1. Ba-Ru-Sn compound BaRuSn₄ [I4/mcm]: DFT-r2SCAN average Bader charge of Ba 1.26 e, average Bader charge of Ru -0.83 e, average Bader charge of Sn -0.11 e
2. Ti-Pt-Be compound Ti₃PtBe₈ [R3m]: DFT-r2SCAN average Bader charge of Ti 1.10 e, average Bader charge of Pt -3.10 e
3. Ti-Ni-Al compound TiNi₆Al₃ [P2₁/m]: DFT-r2SCAN average Bader charge of Ti 1.41 e, average Bader charge of Ni -1.19 e, average Bader charge of Al 1.90 e
4. cesium promethium uranium sulfide (Cs₂Pm₂US₆) [C2/m]: r2SCAN+rVV10 average Bader charge of Cs 0.82 e, average Bader charge of Pm 1.95 e, average Bader charge of U 2.14 e, average Bader charge of S -1.28 e
5. K₂NaSbF₆ [P2₁/c]: DFT-r2SCAN average Bader charge of K 0.90 e, average Bader charge of Na 0.90 e, average Bader charge of Sb 2.23 e, average Bader charge of F -0.82 e
6. CoNiPd2 [P4/mmm]: DFT-r2SCAN average Bader charge of Co 0.42 e, average Bader charge of Ni 0.23 e, average Bader charge of Pd -0.32 e
7. La-Co-Pd-Pt compound La₈CoPdPt₂ [P2/m]: DFT-r2SCAN average Bader charge of La 1.07 e, average Bader charge of Co -1.93 e, average Bader charge of Pd -2.07 e, average Bader charge of Pt -2.28 e
8. Ni-Pt compound NiPt₃ [Cmmm]: DFT-r2SCAN average Bader charge of Ni 0.54 e, average Bader charge of Pt -0.18 e